A (100) film of MnAu3 (about 8 Å thick, with Pd for the outermost Au) was studied in HSE12s (remark: doubtful), where its work function equals 4.4 eV.